{"formula": "a-SiO2 (4.1 OH/nm²)", "case": "reaction O-H* + Hf(NMe2)4 → O-Hf(NMe2)3* + HNMe2 (Hf(NMe2)4 = tetrakis(dimethylamido)hafnium) at a full inhibitor layer of CF3COOH (bound by CF3COOH + OH* → C2O2F3* + H2O; 3.4 per nm²), less one molecule per cell,, lateral cell area: 1.45 nm²", "xc": "optB88-vdW//r²SCAN+rVV10", "remark": "not checked against measurements; from a constrained structure, not a true saddle; one patch of a glass that a learned potential made; the slab has a lower form", "ΔE‡ relative to the separated reactants [eV]": -0.59, "surface reaction barrier starting from the adsorbed state [eV]": 0.41}
{"formula": "amorphous Si3N4 film surface with NH2 and NH site densities of 4.3 and 4.3 nm⁻², respectively", "case": "reaction N-H* + SiCl4 → N-SiCl3* + HCl, lateral cell area: 1.16 nm²", "xc": "r²SCAN+rVV10", "remark": "this method missed its lab check on barriers; its edge-sharing tetrahedra may be unusually reactive; one patch of a glass that a learned potential made; the slab has a lower form", "ΔE‡ relative to the separated reactants [eV]": -0.38}
{"formula": "clean Ru(0001) surface", "case": "reaction [C2H3O2]* + AlMe3 → Me* + [C2H3O2]AlMe2* (AlMe3 = trimethylaluminium) at a full inhibitor layer of acetic acid (bound by AcOH → C2H3O2* + ½ H2; 7.6 per nm²), less one molecule per cell,, lateral cell area: 1.57 nm²", "xc": "rev-vdW-DF2//r²SCAN+rVV10", "remark": "not checked against measurements; a higher saddle may lie on the way; an unconfirmed saddle", "ΔE‡ relative to the separated reactants [eV]": 0.26, "surface reaction barrier starting from the adsorbed state [eV]": 0.80}
{"formula": "clean W(110) surface", "case": "reaction MoCl5 → MoCl4* + Cl* at a full inhibitor layer of benzaldehyde (bound by benzaldehyde → C7H5O* + ½ H2; 2.0 per nm²), lateral cell area: 1.48 nm²", "xc": "rev-vdW-DF2//r²SCAN+rVV10", "remark": "not checked against measurements; an unconfirmed saddle; other bonds change too; the inhibitors move aside, over an unknown barrier", "ΔE‡ relative to the separated reactants [eV]": -0.70, "surface reaction barrier starting from the adsorbed state [eV]": 1.10, "ΔE_TS = E_TS(with inhibitor) − E_TS(without inhibitor), best site on each surface [eV]": 5.44}